First-principles data

Task: estimate the r²SCAN+rVV10 with HSE06 band edges result for P-4m2 AlGaAs2(112) [zincblende (110)] on Imma NiFe2O4(100) [spinel (110)].
Answer: VBM of AlGaAs2 relative to NiFe2O4 1.23 eV and CBM of AlGaAs2 relative to NiFe2O4 0.468 eV

Q: What does r²SCAN+rVV10 give for R-3m CuInO2 (01-12) covered by Fd-3m ZnGa2O4 (111)?
A: The work of separation is 1.59 J/m2, the minimum interfacial distance is 1.83 Å and the interface dipole potential step ΔV is -1.37 eV.

Task: estimate the r²SCAN+rVV10 result for Fm-3m TiN(100) on P4/nmm PrOI(001) (remark: this method failed a lab check: work of separation).
Answer: work of separation 0.421 J/m2

Task: estimate the r2SCAN result for Ni7PtSi8 in P-1, triclinic.
Answer: G 91 GPa and modulus of elasticity 233 GPa

Q: What does r²SCAN+rVV10 with HSE06 band edges give for P63/mmc V2AlC (0001)/Pmn21 Cu2CdGeS4 (010) (remark: this method failed a lab check: a barrier's change between two metals on one substrate)?
A: The Schottky barrier Φn is 0.835 eV and the Schottky barrier Φp is 0.863 eV.

Q: What does r²SCAN+rVV10 with HSE06 band edges give for the interface between Mo (110) and LiF (110) (rock salt structure)?
A: The Schottky barrier Φn is 5.15 eV.

Q: What does r²SCAN+rVV10 give for the interface between Pt (001) and AlF3 (11−20) (rhombohedral trifluoride structure)?
A: The metal–substrate distance is 2.70 Å.

Q: What does r²SCAN+rVV10 give for P63mc CdS (10-10) covered by Pm-3m CoAl (111), fit 2 (remark: this method failed a lab check: work of separation)?
A: The work of separation is 2.19 J/m2.

Task: estimate the r²SCAN+rVV10 result for R3m InSe (0001) covered by P63/mmc BaAgP (0001).
Answer: work of separation 0.431 J/m2, minimum interfacial distance 3.29 Å and interface dipole potential step ΔV -2.58 eV

Task: estimate the r²SCAN+rVV10 with HSE06 band edges result for P63/mmc AgCoO2 (10-10) grown on F-43m AlAs (110).
Answer: VBM of AgCoO2 relative to AlAs -1.02 eV and CBM of AgCoO2 relative to AlAs -0.201 eV

Task: estimate the HSE06 result for Ca3AsCl3 in Pm-3m, cubic.
Answer: computed minimum direct band gap 2.76 eV and computed band gap with SOC 2.68 eV

Q: What does r²SCAN+rVV10 give for Fd-3m Si (100) covered by P3121 Te (10-10)?
A: The minimum interfacial distance is 2.52 Å and the interface dipole potential step ΔV is -0.230 eV.